Simulation summary

Formula & Case & Functional & Remark & Harmonic wavenumber (intensity-weighted mean) [cm-1] \\
\hline
clean Mo(110) surface & band of the symmetric N-H stretch of NH2 bonded to two Mo (2 modes per cell) at the reacting site after the step N2H4 → NH2* + NH2* (N2H4 dissociates at its N-N bond), 1.1 nm² cell & DFT-PBEsol & such values missed their lab check in r2SCAN+rVV10; the product may have lower forms & 3307 \\